Simulation summary

formula & space group & system & method & result \\
\hline
intermetallic La2Fe3Sn5 & P2, no. 3 & - & r²SCAN & enthalpy of formation -0.4 eV atom⁻¹ \\
manganese rhodium boride MnRhB & Pnma, no. 62 & (100)-oriented surface & r²SCAN & workfunction 3.7 eV \\
V4In2MnCu2O16 & C2/m, no. 12 & - & r2SCAN+U & G 45 GPa; E-modulus 120 GPa \\
lanthanum cobalt germanide LaCoGe & I41md, no. 109 & (112)-oriented surface & r²SCAN & specific surface energy 1.1 J m⁻² \\
mercury zinc oxide HgZn2O3 & Cc, no. 9 & - & r2SCAN+rVV10 & mean atomic volume 13 Å³/atom \\
intermetallic CoNi3Al4 & Im-3m, no. 229 & - & r²SCAN & magnetization M 0.2 μB/atom \\
Al2MgGeO6 & R-3, no. 148 & - & r²SCAN & bulk modulus K 232 GPa \\
barium titanium arsenide BaTiAs2 & P4/nmm, no. 129 & compare: mixture & BEEF-vdW & DFT formation energy E_form (BEEF-vdW) -1.003 eV atom⁻¹; formation energy uncertainty from the BEEF-vdW ensemble 0.159 eV atom⁻¹; spread in the energy relative to the mixture of competing phases 39 meV/atom; share of ensemble functionals that energetically favor it over the mixture of competing phases 50 % \\
PdYSbO5 & P21/c, no. 14 & no spin & r²SCAN & D_calc 6.65 g/cm³; E_coh per atom 5.14 eV atom⁻¹ \\
manganese platinum zinc carbide Mn4Pt2Zn2C & P4/mmm, no. 123 & (112)-oriented surface & r²SCAN & workfunction 4.6 eV \\
calcium molybdenum oxide Ca2MoO4 & Pbca, no. 61 & - & r2SCAN+U & D_calc 4.31 g/cm³; decomposition energy (negative if stable) 22 meV/atom \\
CuOHBr & P21/c, no. 14 & - & HSE06+D3 & computed bandgap 2.9 eV \\